- cubic MgCdGa4O8 in F-43m: DFT-PBE bulk modulus 158 GPa
- cuprite cuprous oxide: DFT-PBEsol (remark: doubtful) bulk modulus 149 GPa [experimental value: bulk modulus 105 GPa]
- rhombohedral TaSnSi8C10 in R3m: PET-MAD-S 1.6 (machine-learned potential) bulk modulus 200 GPa
- tetragonal Ba3In2O6 in I4/mmm: DFT-PBEsol bulk modulus 99 GPa